Simulation summary

inverse spinel NiFe2O4 (space group Imma) by r2SCAN meta-GGA (remark: with HSE06's ε∞) -> highest phonon at Γ with LO-TO splitting 704 cm⁻¹
alpha-germanium by r2SCAN+rVV10 -> highest phonon at Γ with LO-TO splitting 299 cm⁻¹ [experiment: zone-centre LO phonon 9 THz (cubic)]
aluminum nitride (AlN) (space group F-43m) by HSEsol -> highest phonon at Γ with LO-TO splitting 926 cm⁻¹, LO phonon at Γ 926 cm⁻¹ [experiment: zone-centre LO phonon 902 cm⁻¹ (zincblende)]
1T-zirconium disulfide by RPBE (remark: it relaxed far from the starting structure) -> highest phonon at Γ with LO-TO splitting 327 cm⁻¹
CsCl-type thallium bromide (space group Pm-3m) by r2SCAN0 -> highest phonon at Γ with LO-TO splitting 111 cm⁻¹, LO phonon at Γ 111 cm⁻¹ [experiment: zone-centre LO phonon 101 cm⁻¹ (infrared reflectivity oscillator fit)]
pyrochlore La2Hf2O7 (space group Fd-3m) by revPBE+D3 -> highest phonon at Γ with LO-TO splitting 744 cm⁻¹
matlockite-type bismuth oxybromide by DFT (PBEsol) -> highest phonon at Γ with LO-TO splitting 508 cm⁻¹
rock-salt ytterbium monosulfide (space group Fm-3m) by rVV10 (remark: the same as without the splitting, since it is a metal in rVV10) -> highest phonon at Γ with LO-TO splitting 217 cm⁻¹ [experiment: zone-centre LO phonon 272 cm⁻¹ (300 K)]
312 MAX phase Ti<sub>3</sub>GeC<sub>2</sub> by r2SCAN meta-GGA (remark: the same as without the splitting, since it is a metal in r²SCAN) -> highest phonon at Γ with LO-TO splitting 676 cm⁻¹
T′-neodymium cuprate by r2SCAN, harmonic (remark: with Born charges and ε∞ in PBEsol+U) -> highest phonon at Γ with LO-TO splitting 564 cm⁻¹
SrFe2As2 (space group I4/mmm) by r2SCAN, harmonic (remark: the same as without the splitting, since it is a metal in r²SCAN) -> highest phonon at Γ with LO-TO splitting 270 cm⁻¹
CaF2 (space group Fm-3m) by r2SCAN meta-GGA -> highest phonon at Γ with LO-TO splitting 476 cm⁻¹, LO phonon at Γ 476 cm⁻¹ [experiment: zone-centre LO phonon 473 cm⁻¹ (fluorite)]
kyawthuite (bismuth antimonate) (space group C2/c) by HSE06 hybrid DFT -> highest phonon at Γ with LO-TO splitting 801 cm⁻¹
wurtzite cadmium selenide (space group P6<sub>3</sub>mc) by HSE06 hybrid DFT -> highest phonon at Γ with LO-TO splitting 204 cm⁻¹ [experiment: zone-centre LO phonon 209 cm⁻¹ (wurtzite, A1)]
rock-salt sodium bromide (space group Fm-3m) by B3LYP -> highest phonon at Γ with LO-TO splitting 195 cm⁻¹, LO phonon at Γ 195 cm⁻¹ [experiment: zone-centre LO phonon 209 cm⁻¹ (infrared reflectivity oscillator fit)]
spinel zinc ferrite (space group Fd-3m) by RPBE -> highest phonon at Γ with LO-TO splitting 578 cm⁻¹
chalcopyrite ZnGeP2 (space group I-42d) by revPBE+D3 -> highest phonon at Γ with LO-TO splitting 411 cm⁻¹
Ti<sub>2</sub>InC MAX phase by SCAN (remark: the same as without the splitting, since it is a metal in SCAN) -> highest phonon at Γ with LO-TO splitting 642 cm⁻¹
Ta<sub>4</sub>AlC<sub>3</sub> MAX phase by r2SCAN+rVV10 (remark: the same as without the splitting, since it is a metal in r²SCAN+rVV10) -> highest phonon at Γ with LO-TO splitting 721 cm⁻¹
tetragonal barium tungstate by DFT-LDA -> highest phonon at Γ with LO-TO splitting 932 cm⁻¹
NdGaO3 (space group Pnma) by r2SCAN0 -> highest phonon at Γ with LO-TO splitting 736 cm⁻¹
hcp Zn (space group P63/mmc) by AM05 (remark: the same as without the splitting, since it has no polar mode) -> highest phonon at Γ with LO-TO splitting 148 cm⁻¹
rutile-type zinc fluoride by r2SCAN meta-GGA -> highest phonon at Γ with LO-TO splitting 521 cm⁻¹
LiNiPO4 (space group Pnma) by PBE0 -> highest phonon at Γ with LO-TO splitting 1195 cm⁻¹